* Pd4AgO8 [C2/m, #12]: MACE-MPA-0 (machine-learned potential) polycrystalline shear modulus in the Voigt-Reuss-Hill approximation 24.00 GPa, VRH Young's modulus 63.89 GPa, VRH Poisson's ratio 0.331, polycrystalline longitudinal sound velocity 4.009 km/s, polycrystalline shear wave velocity 2.014 km/s, elastic-constant Debye temperature T_D 277.1 K
* Ca4Mg2Co3Rh [C2, #5]: MACE-MPA-0 (machine-learned potential) polycrystalline shear modulus in the Voigt-Reuss-Hill approximation 19.23 GPa, VRH Young's modulus 49.70 GPa, highest Γ-point phonon frequency of the simulation cell 251.7 cm⁻¹, E_mix (ref. Ca2MgRh2 and Ca2MgCo2, both Immm) 5.645 meV atom⁻¹, VRH Poisson's ratio 0.292, polycrystalline longitudinal sound velocity 4.199 km/s
* CaBiSbO4 [Cm, #8]: SevenNet-l3i5 (machine-learned potential) polycrystalline shear modulus in the Voigt-Reuss-Hill approximation 17.01 GPa, VRH Young's modulus 44.12 GPa, highest Γ-point phonon frequency of the simulation cell 521.1 cm⁻¹, E_mix (ref. CaBi2O4 and CaSb2O4, both C2/m) 11.62 meV atom⁻¹, VRH Poisson's ratio 0.297, polycrystalline longitudinal sound velocity 3.156 km/s
* Sr4MnRe3Si4 [I-42m, #121]: PET-OMat-S (machine-learned potential) (remark: not the ground state) polycrystalline shear modulus in the Voigt-Reuss-Hill approximation 15.66 GPa, VRH Young's modulus 41.35 GPa, highest Γ-point phonon frequency of the simulation cell 358.3 cm⁻¹, E_mix (ref. SrMnSi and SrReSi, both P4/nmm) -12.90 meV atom⁻¹, VRH Poisson's ratio 0.320, polycrystalline longitudinal sound velocity 3.105 km/s
* Ni6SnTeSe [I4mm, #107]: MACE-MPA-0 (machine-learned potential) polycrystalline shear modulus in the Voigt-Reuss-Hill approximation 43.67 GPa, VRH Young's modulus 115.8 GPa, elastic stiffness constant C11 167.9 GPa, elastic stiffness constant C12 82.81 GPa, elastic stiffness constant C13 86.90 GPa, elastic stiffness constant C33 148.0 GPa
* Pt3AgCu8 [C2/m, #12]: EAM (force field) polycrystalline shear modulus in the Voigt-Reuss-Hill approximation 38.46 GPa, VRH Young's modulus 105.6 GPa, VRH Poisson's ratio 0.373, polycrystalline longitudinal sound velocity 3.771 km/s, polycrystalline shear wave velocity 1.696 km/s, elastic-constant Debye temperature T_D 245.8 K
* VAu5 [P2/m, #10]: MACE-MPA-0 (machine-learned potential) polycrystalline shear modulus in the Voigt-Reuss-Hill approximation 27.79 GPa, VRH Young's modulus 77.76 GPa, VRH Poisson's ratio 0.399, polycrystalline longitudinal sound velocity 3.188 km/s, polycrystalline shear wave velocity 1.308 km/s, elastic-constant Debye temperature T_D 169.3 K
* LaPd2SbP [P4/nmm]: PET-OMat-S (machine-learned potential) polycrystalline shear modulus in the Voigt-Reuss-Hill approximation 32.94 GPa, VRH Young's modulus 89.32 GPa, elastic stiffness constant C11 146.9 GPa, elastic stiffness constant C12 82.53 GPa, elastic stiffness constant C13 78.62 GPa, elastic stiffness constant C33 157.3 GPa
* CaMgSbI [R-3m, #166]: MACE-MPA-0+D3(BJ) (machine-learned potential) polycrystalline shear modulus in the Voigt-Reuss-Hill approximation 10.83 GPa, VRH Young's modulus 27.60 GPa, elastic stiffness constant C11 54.70 GPa, elastic stiffness constant C12 22.26 GPa, elastic stiffness constant C13 8.43 GPa, elastic stiffness constant C33 21.68 GPa
* ordered HgSi0.75Ge0.25S [Cm, #8]: PET-OMAD-S (machine-learned potential) polycrystalline shear modulus in the Voigt-Reuss-Hill approximation 13.18 GPa, VRH Young's modulus 33.74 GPa, highest Γ-point phonon frequency of the simulation cell 360.9 cm⁻¹, E_mix (ref. HgGeS and HgSiS, both Pmn21) -0.226 meV atom⁻¹, VRH Poisson's ratio 0.280, polycrystalline longitudinal sound velocity 2.441 km/s
* KReCl6 [Fm-3m]: SevenNet-0 (machine-learned potential) polycrystalline shear modulus in the Voigt-Reuss-Hill approximation 3.46 GPa, VRH Young's modulus 9.08 GPa, elastic stiffness constant C11 19.97 GPa, elastic stiffness constant C12 2.02 GPa, elastic stiffness constant C44 1.60 GPa, highest Γ-point phonon frequency of the simulation cell 334.2 cm⁻¹
* CuIn2AsTe2 [F222]: PET-OMat-S+D3(BJ) (machine-learned potential) polycrystalline shear modulus in the Voigt-Reuss-Hill approximation 19.83 GPa, VRH Young's modulus 52.49 GPa, VRH Poisson's ratio 0.324, polycrystalline longitudinal sound velocity 3.598 km/s, polycrystalline shear wave velocity 1.838 km/s, elastic-constant Debye temperature T_D 198.7 K
* ordered Sr0.75Ca0.25S [Cmmm, #65]: hybrid DFT (HSE06) polycrystalline shear modulus in the Voigt-Reuss-Hill approximation 35.80 GPa, VRH Young's modulus 87.77 GPa, VRH Poisson's ratio 0.226, polycrystalline longitudinal sound velocity 5.467 km/s, polycrystalline shear wave velocity 3.253 km/s, elastic-constant Debye temperature T_D 359.8 K
* Cd6Se4TeS [C222, #21]: Stillinger-Weber (force field) polycrystalline shear modulus in the Voigt-Reuss-Hill approximation 30.08 GPa, VRH Young's modulus 75.81 GPa, highest Γ-point phonon frequency of the simulation cell 344.1 cm⁻¹, E_mix (ref. Cd3Se2Te and Cd3Se2S, both I-4m2) 3.019 meV atom⁻¹, VRH Poisson's ratio 0.260, polycrystalline longitudinal sound velocity 4.052 km/s
* Fe6In2B [P-62m, #189]: DFT (PBEsol) polycrystalline shear modulus in the Voigt-Reuss-Hill approximation 38.93 GPa, VRH Young's modulus 106.5 GPa, elastic stiffness constant C11 174.2 GPa, elastic stiffness constant C12 143.0 GPa, elastic stiffness constant C13 94.35 GPa, elastic stiffness constant C33 203.0 GPa
* ordered Sn0.5Si0.5O2 [P63mc, #186]: rigid-ion Morse (force field) polycrystalline shear modulus in the Voigt-Reuss-Hill approximation 23.58 GPa, VRH Young's modulus 65.47 GPa, highest Γ-point phonon frequency of the simulation cell 1031 cm⁻¹, VRH Poisson's ratio 0.388, polycrystalline longitudinal sound velocity 7.058 km/s, polycrystalline shear wave velocity 3.018 km/s
* Y8C3N [R-3m, #166]: MACE-MPA-0 (machine-learned potential) polycrystalline shear modulus in the Voigt-Reuss-Hill approximation 24.90 GPa, VRH Young's modulus 65.43 GPa, elastic stiffness constant C11 159.5 GPa, elastic stiffness constant C12 58.12 GPa, elastic stiffness constant C13 22.71 GPa, elastic stiffness constant C33 65.71 GPa
* ordered HgAl0.5In3.5Sb4Te [Pm, #6]: PET-OMAD-S (machine-learned potential) polycrystalline shear modulus in the Voigt-Reuss-Hill approximation 19.24 GPa, VRH Young's modulus 50.00 GPa, highest Γ-point phonon frequency of the simulation cell 290.0 cm⁻¹, E_mix (ref. HgIn4Sb4Te and HgAl4Sb4Te, both R3m) 4.397 meV atom⁻¹, VRH Poisson's ratio 0.299, polycrystalline longitudinal sound velocity 3.345 km/s
* RbCuMnTeS [C2221]: PET-OMat-S (machine-learned potential) (remark: not the ground state) polycrystalline shear modulus in the Voigt-Reuss-Hill approximation 8.27 GPa, VRH Young's modulus 22.47 GPa, highest Γ-point phonon frequency of the simulation cell 275.0 cm⁻¹, E_mix (ref. RbCuMnTe2 and RbCuMnS2, both I-4m2) 14.23 meV atom⁻¹, VRH Poisson's ratio 0.358, polycrystalline longitudinal sound velocity 2.869 km/s
* AuAg4In [C2/m, #12]: PET-OMat-S (machine-learned potential) polycrystalline shear modulus in the Voigt-Reuss-Hill approximation 19.31 GPa, VRH Young's modulus 54.03 GPa, VRH Poisson's ratio 0.399, polycrystalline longitudinal sound velocity 3.222 km/s, polycrystalline shear wave velocity 1.320 km/s, elastic-constant Debye temperature T_D 168.0 K
* Na3Bi3ZrS8 [R-3m, #166]: MACE-MPA-0 (machine-learned potential) polycrystalline shear modulus in the Voigt-Reuss-Hill approximation 21.93 GPa, VRH Young's modulus 54.73 GPa, elastic stiffness constant C11 83.10 GPa, elastic stiffness constant C12 23.79 GPa, elastic stiffness constant C13 19.01 GPa, elastic stiffness constant C33 48.17 GPa
* Sr2PdGe2 [C2/m]: SevenNet-l3i5 (machine-learned potential) polycrystalline shear modulus in the Voigt-Reuss-Hill approximation 18.02 GPa, VRH Young's modulus 47.16 GPa, VRH Poisson's ratio 0.308, polycrystalline longitudinal sound velocity 3.494 km/s, polycrystalline shear wave velocity 1.840 km/s, elastic-constant Debye temperature T_D 205.1 K
* Ba6Au3As2P [Immm, #71]: DFT (r2SCAN) polycrystalline shear modulus in the Voigt-Reuss-Hill approximation 22.90 GPa, VRH Young's modulus 57.70 GPa, E_mix (ref. Ba2AuP and Ba2AuAs, both Fm-3m) -0.104 meV atom⁻¹, VRH Poisson's ratio 0.260, polycrystalline longitudinal sound velocity 3.164 km/s, polycrystalline shear wave velocity 1.802 km/s
* Hg6TeSSe4 [Cm, #8]: DFT (PBEsol) polycrystalline shear modulus in the Voigt-Reuss-Hill approximation 13.78 GPa, VRH Young's modulus 37.87 GPa, highest Γ-point phonon frequency of the simulation cell 244.8 cm⁻¹, E_mix (ref. Hg3SSe2 and Hg3TeSe2, both Cmc21) 4.747 meV atom⁻¹, VRH Poisson's ratio 0.374, polycrystalline longitudinal sound velocity 2.941 km/s